Computed values

V6NiGa [Pm-3], on the lattice of Mo6NiGa
functional: PBEsol
reflectance R at λ = 589 nm: 64.53 %
index of refraction at 589 nm: 2.795
imaginary refractive index (589 nm): 4.138
index of refraction at 193 nm: 1.136
imaginary refractive index (193 nm): 2.325